First-principles data

At the HSE06+D3 level, PtSeS (P2/m) shows a ΔE_mix vs. R-3m PtS2 and R-3m PtSe2 of 5.158 meV atom⁻¹.